Calculated properties

crystal; space group; case; functional; remark; result
Mg2CdPb; Pmm2; -3% biaxial strain in the (100) plane; TPSS; doubtful: the k-mesh, or the interpolation on it, may be too coarse; "density of states within about 0.2 eV of the Fermi level 0.401 states/eV per atom; mean Fermi velocity 9.459 10⁵ m/s"
trigonal tellurium; -; +3.6% [0001] uniaxial strain; PBE+D3(BJ); -; "energy relative to the unstrained cell 7.222 meV/atom; uniaxial stress, positive in tension 2.102 GPa"